Calculated properties

* ordered Hf0.25Zr0.5Ti0.25O2 in #82: MACE-MPA-0+D3(BJ) (machine-learned potential) formation enthalpy -3.53 eV per atom
* HfTiSi2 in P21/m: MACE-MPA-0 (machine-learned potential) formation enthalpy -0.77 eV per atom
* CoNiAlIn in I4/mmm: RPBE (remark: doubtful: it includes the strain energy of another functional's geometry) formation enthalpy -0.16 eV per atom
* ordered WSe0.25Te1.75 in #6: PBE+D3(BJ) formation enthalpy -0.12 eV per atom
* InCu3O2 in R-3m: DFT (PBEsol) (remark: doubtful) formation enthalpy -0.44 eV per atom
* MgS2 in #166: DFT (PBEsol) formation enthalpy -0.89 eV per atom
* NiCoPt2Lu4Sb4 in #160: PW91 (remark: doubtful: it includes the strain energy of another functional's geometry) formation enthalpy -0.89 eV per atom
* Ge5Sn in P3m1: MACE-MPA-0 (machine-learned potential) formation enthalpy 0.03 eV per atom